HSE06 on r2SCAN geometries predicts that an In atom (neighbours O at 2.08, 2.09, 2.13, 2.20 and 2.27 Å; nearest metal Zn at 3.11 Å; 2.35 Å from the defect) at an O vacancy (charge +2; the missing O was bonded to 3 In and 1 Zn; nearest metals In at 2.2 Å, In at 2.4 Å, Zn at 2.5 Å, In at 2.5 Å and Zn at 3.1 Å) in amorphous InGaZnO4 (remark: such values missed their lab check, which had only other elements; a learned potential made the glass) has a quadrupole coupling constant C_Q of ¹¹⁵In of 205 MHz and an EFG asymmetry parameter η of 0.13.